dissociation of Mo(NH)(OH)* into Mo(OH)* and NH* on Mo/N-terminated β-Mo2N(001) / rev-vdW-DF2 (remark: this method puts whole depositions too far uphill) / reaction energy with each species adsorbed separately: 0.72 eV
the reaction CH2CC* + O* → CHCC* + OH* on Ni(111) / optB88-vdW//rev-vdW-DF2 (remark: not checked against measurements) / reaction energy with each species adsorbed separately: 0.41 eV